{"compound": "V(001)/P4mm-KNbO3(001)/V(001) junction in short circuit", "system": "16 cation planes thick, ending in NbO2 below and KO above, bcc V strained to fit the film, abrupt single-domain model, polarized away from the top interface, reached by spontaneous reversal from the opposite polarity", "method": "r2SCAN+rVV10", "remark": "not checked against measurements; the electrode is strained by up to 5.8%; sensitive to the k-mesh; carriers spilled into the film in r2SCAN+rVV10, so barriers and fields reflect a pinned band edge, not the interface", "out-of-plane electric field E_film (negative if opposed to the polarization P) [MV/cm]": 0.5}
{"compound": "short-circuited Mo(110)/wurtzite Al0.67Sc0.33N(0001)/Mo(110) capacitor", "system": "8 cation planes thick, ordered alloy with zigzag chains of the rarer cation, bcc Mo strained to fit the film, abrupt single-domain model, with 1/3 N removed and 1/3 O added for each outermost cation at its top interface, polarized toward the top interface", "method": "PBEsol on r2SCAN+rVV10 geometries", "remark": "not checked against measurements", "out-of-plane electric field E_film (negative if opposed to the polarization P) [MV/cm]": -0.8}
{"compound": "a shorted capacitor of polar (Pca21) HfO2 (111) between Ru(0001) electrodes", "system": "6 cation planes thick, hcp Ru strained to fit the film, abrupt single-domain model, polarization counted from cubic fluorite, with 1/2 O removed and 1/2 F added for each outermost cation at its top interface, polarized away from the top interface", "method": "PBEsol on r2SCAN+rVV10 geometries", "remark": "not checked against measurements", "out-of-plane electric field E_film (negative if opposed to the polarization P) [MV/cm]": 3.0}
{"compound": "Mo/o-ZrO2/Mo stack in short circuit ((001)-oriented Pca2_1 film, (110)-oriented metal)", "system": "8 cation layers thick, bcc Mo strained to match the film, single domain with abrupt interfaces, polarization relative to cubic fluorite", "method": "r2SCAN+rVV10", "remark": "not checked against measurements", "out-of-plane electric field E_film (negative if opposed to the polarization P) [MV/cm]": -0.2}
{"compound": "a shorted capacitor of wurtzite AlN (0001) on Pt(111) and under Ti-ended TiN(111)", "system": "8 cation planes thick, fcc Pt and rock-salt TiN strained to fit the film, abrupt single-domain model, polarized toward the top interface", "method": "PBEsol on r2SCAN+rVV10 geometries", "remark": "not checked against measurements; an electrode reconstructed", "out-of-plane electric field E_film (negative if opposed to the polarization P) [MV/cm]": -4.6}
{"compound": "Mo/o-Hf0.5Zr0.5O2/Mo stack in short circuit ((001)-oriented Pca2_1 film, (110)-oriented metal)", "system": "8 cation planes thick, ordered alloy, bcc Mo strained to fit the film, abrupt single-domain model, polarization counted from cubic fluorite, with Sr in place of all the outermost cations and 1 O removed for each outermost cation at its top interface, polarized away from the top interface", "method": "r2SCAN+rVV10", "remark": "not checked against measurements", "out-of-plane electric field E_film (negative if opposed to the polarization P) [MV/cm]": -4.0}
{"compound": "shorted capacitor of wurtzite Al0.67Sc0.33N (0001) on Pt(111) and under Nb-ended NbN(111)", "system": "8 cation planes thick, ordered alloy with zigzag chains of the rarer cation, fcc Pt and rock-salt NbN strained to fit the film, abrupt single-domain model, polarized away from the top interface", "method": "RPBE on r2SCAN+rVV10 geometries", "remark": "not checked against measurements; the top electrode is strained by up to 5.0%", "out-of-plane electric field E_film (negative if opposed to the polarization P) [MV/cm]": 5.2}
{"compound": "ferroelectric o-phase (Pca21) HfO2 (001) layer between two grounded N-terminated ZrN (111) contacts", "system": "8 cation layers, rock-salt ZrN strained to match the film, abrupt interfaces, single domain, polarization referenced to cubic fluorite", "method": "TASK on r2SCAN+rVV10 geometries", "remark": "not checked against measurements; the electrode is strained by up to 6.9%; an electrode reconstructed", "out-of-plane electric field E_film (negative if opposed to the polarization P) [MV/cm]": 9.4}
{"compound": "ferroelectric o-phase (Pca21) HfO2 (001) layer between two grounded N-terminated WN (0001) contacts", "system": "tFE = 8 cation layers, WN (NiAs type) strained to the FE, abrupt interfaces, single domain, P referenced to Fm-3m fluorite", "method": "RPBE on r2SCAN+rVV10 geometries", "remark": "not checked against measurements; the electrode is strained by up to 6.7%; an electrode reconstructed", "out-of-plane electric field E_film (negative if opposed to the polarization P) [MV/cm]": 17.7}
{"compound": "W/o-Hf0.5Zr0.5O2/W stack in short circuit ((001)-oriented Pca2_1 film, (110)-oriented metal)", "system": "8 cation planes thick, ordered alloy, bcc W strained to fit the film, abrupt single-domain model, polarization counted from cubic fluorite, with 1/2 O removed and 1/2 F added for each outermost cation at its top interface, polarized toward the top interface", "method": "r2SCAN+rVV10", "remark": "not checked against measurements", "out-of-plane electric field E_film (negative if opposed to the polarization P) [MV/cm]": 2.0}
{"compound": "a shorted capacitor of polar (Pca21) HfO2 (001) between Ti-ended TiN(111) electrodes", "system": "10 cation planes thick, rock-salt TiN strained to fit the film, abrupt single-domain model, polarization counted from cubic fluorite", "method": "r2SCAN+rVV10", "remark": "not checked against measurements", "out-of-plane electric field E_film (negative if opposed to the polarization P) [MV/cm]": 0.3}
{"compound": "a shorted capacitor of polar (Pca21) Hf0.5Zr0.5O2 (001) between RuAl(110) electrodes", "system": "10 cation planes thick, ordered alloy, CsCl-type RuAl strained to fit the film, abrupt single-domain model, polarization counted from cubic fluorite", "method": "RPBE on r2SCAN+rVV10 geometries", "remark": "not checked against measurements", "out-of-plane electric field E_film (negative if opposed to the polarization P) [MV/cm]": 0.3}